Formula & Symmetry & Case & Theory & Remark & Result \\
\hline
Cu$_{2}$PdSn & Fm-3m, cubic & - & DFT-r2SCAN & doubtful & mean atomic volume 14.7 Å^3/atom \\
HfMoTe$_{4}$ & Pm, monoclinic & - & DFT-PBE & - & N(E) within ~0.4 eV of E$_{F}$ 0.426 states/eV per atom \\
Pd$_{3}$Ni$_{3}$GeSi$_{2}$ & P-6, hexagonal & at 4 GPa & DFT (LDA) & - & N(E) within ~0.2 eV of E$_{F}$ 0.242 states/eV per atom \\
K5CuSe3 & P-62m & - & DFT-PBEsol & without LO-TO splitting & maximum zone-center phonon frequency (no LO-TO splitting) 196 1/cm \\
AgPd6AuSn4 & P-3m1 & - & PET-MAD-S 1.6 (machine-learned potential) & - & B$_{0}$ 117 GPa \\
CoIr$_{2}$NiSi$_{4}$ & Pm, monoclinic & (001) biaxial strain, ε = -0.5% & SevenNet-0 (machine-learned potential) & - & mean atomic volume 13.1 Å^3/atom \\
FeMo$_{2}$ & P-3m1, trigonal & P-3m1 ordering, 42% unlike pairs & DFT-PBE & - & net spin moment 0.72 μB per atom \\
Sn$_{2}$VTe$_{3}$S$_{2}$Se & P3m1, trigonal & - & DFT (LDA) & - & mean atomic volume 24.5 Å^3/atom \\